gaseous SiPhCl3⁻, doublet, anion of: trichloro(phenyl)silane
functional: ωB97X-D3(BJ)
max. bond angle Cl-Si-Cl: 158 deg

gaseous SiCl3Br⁻, doublet, anion of: bromotrichlorosilane
functional: ωB97X-D3(BJ)
max. bond angle Cl-Si-Cl: 103 deg